First-principles data

At the DD-RSH-CAM level, lithium at the strontium position (Li_Sr) in Aurivillius-phase Bi₂O₉SrTa₂ [#36] shows a PL FWHM (300 K, electron capture, initial charge 0) of 0.75 eV.
According to r2SCAN with HSE06 band edges, an oxygen vacancy defect (Vac_O) in BaLa₂O₄ [#62] (multiplicity 4, Wyckoff letter c, fractional position 0.49, 0.25, 0.28) (remark: further charges may be stable) has a trap level Et − Ev (2+/+) of 3.09 eV, a trap depth Ec − Et (2+/+) of 1.45 eV, a trap level Et − Ev (+/0) of 4.31 eV and a trap depth Ec − Et (+/0) of 0.23 eV.
At the r²SCAN level, the (001) surface plane of LuSbZr [#139] (terminated by Lu over Sb) shows an electron work function of 2.6 eV.
At the r2SCAN with HSE06 band edges level, F vacancy in SrCF [C2/m] shows an emission linewidth at room temperature for hole capture by the 0 charge state of 0.60 eV.
According to r²SCAN, the (001) surface of Cu3In2GaSe6 [C2] (ending in Se over CuIn, from the bulk band edges) has an IP of 5.0 eV.
According to r²SCAN, a neutral scandium vacancy defect (Vac_Sc) in SSb₃Sc₅ [#193] (4d site at (1/3, 2/3, 0), Sc-rich limit) has an unrelaxed defect formation energy of 1.39 eV and a change in total magnetic moment of 1.4 Bohr magnetons.
At the r²SCAN level, the (111) surface plane of AgY [#221] (terminated by half a layer of Ag over Y) shows a surface formation energy of 1.2 J/m2.
At the HSE level, the (010) surface plane of As₂O₁₂S₃ [#14] (terminated by O (out of AsO₃) over SO (out of SO₄), O (out of SO₃), AsO₂ (out of AsO₃), half a layer of As₂O₂, O (out of AsO₃), SO, SO₂ (out of SO₃), 3 O (out of SO₄), SO₄, SO₃, SO, AsO₂ (out of AsO₃) and As₂O₂, from the bulk band edges) shows an IP of 9.5 eV.
At the r2SCAN+U level, the (010) surface plane of O₉P₂Sr₂V [#9] (terminated by 2 O over Sr and P) shows a surface formation energy of 1.0 J/m2.
At the HSE level, F on O's site in Ag2CdO4 [I41/a] (remark: further charges may be stable) shows a trap level Et − Ev (+/0) of 1.54 eV, a trap depth Ec − Et (+/0) of 0.61 eV, a trap level Et − Ev (0/−) of 1.93 eV and a trap depth Ec − Et (0/−) of 0.22 eV.
At the r2SCAN+rVV10 level, the (111) surface plane of Ba₃S₄Sr [#123] (terminated by half a layer of BaS over BaS and SrS, from the bulk band edges) shows an EA of 2.1 eV.
At the r2SCAN with HSE06 band edges level, Rb vacancy in RbZn2(HPO4)(PO4) [P-1] (in the growth that favours it most) (remark: further charges may be stable) shows a defect formation energy at mid-gap of 0.33 eV.
At the r²SCAN level, the (100) surface plane of NiTi₂ [#227] (terminated by Ti over 4 Ti) shows an electron work function of 3.8 eV.
According to r²SCAN, a configurationally random alloy of ZrGe₀.₆₅Si₀.₃₅O₄ [#88] has an avg. NN spacing (Ge–O) of 1.77 Å and an avg. NN spacing (Si–O) of 1.66 Å.
At the HSE level, the (111) surface plane of O₄TaW [#65] (terminated by 2 O over TaW, from the bulk band edges) shows an EA of 3.7 eV.
According to r²SCAN, the (100) surface plane of B₂Mg₂Rh₅Ti [#127] (terminated by Rh over Mg) has a Rh surface-atom displacement along the outward normal, referenced to the slab center of -0.23 Å.